Simulation summary

crystal, space group, functional, result
Ra3As2S8, "C2/c, monoclinic", r2SCAN, ion-clamped dielectric constant (r²SCAN) 4.70
Ca2BiO2(AsO4), "Cmc21, orthorhombic", r2SCAN with spin-orbit coupling, r²SCAN spin-splitting energy ΔE at the VBM 0.000 meV; Rashba spin-orbit coupling strength at the top of the valence band in r2SCAN 0.01 eV Å; CBM spin splitting (r2SCAN) 78 meV; valley splitting at the valence band maximum (r2SCAN) 0.000 meV